Simulation summary

Crystal	Case	Functional	Remark	Mo 3d5/2 BE (vs. E$_{F}$, one-point calibration to experiment) [eV]	Mo 3d5/2 core-level shift with respect to the substrate line [eV]	Mo 3d5/2 core-level shift excluding final-state screening, relative to the same line of the substrate [eV]	Final-state component of the Mo 3d5/2 CLS (referenced to the substrate line) [eV]
O(2×1)/Mo(110) with threefold-hollow adsorption at θ_O = 0.5	surface Mo atom (bonded to 2 O and 10 Mo, and to N of the adsorbate; 1.0 Å below the adsorbate-free surface's top heavy atom) beside intact adsorbed N2O, coverage 0.89 per nm²	r2SCAN ΔSCF on r2SCAN+rVV10 geometries	at best metastable, as a reacted form is lower	228.45	0.55	0.67	-0.12